DFT results

With PET-OMat-S (machine-learned potential), we obtain for rock-salt NaCl (space group Fm-3m) (+1.5% uniaxial strain along [111]) an E_strain of 0.540 meV atom⁻¹ and a uniaxial stress σ (positive in tension) of 0.490 GPa. Calculations on Al2GaInN4 (space group Pm) (+3% [001]/[010] shear strain) with PET-OMat-S (machine-learned potential) yield an E_strain of 3.169 meV atom⁻¹ and a τ_shear of 2.808 GPa. Calculations on titania-II (space group Pbcn) (biaxial ε∥ = -0.5%, (001) plane) with GFN1-xTB (tight binding) yield an E_strain of 0.350 meV atom⁻¹ and a mean biaxial stress (tension positive) of -1.212 GPa. With Stillinger-Weber (force field), we obtain for Hg2Cd4SSe5 (space group P3m1) (under biaxial strain of +1.6% in the (11-20) plane, other dimensions fixed) an E_strain of 5.567 meV atom⁻¹ and a mean biaxial stress (tension positive) of 1.968 GPa.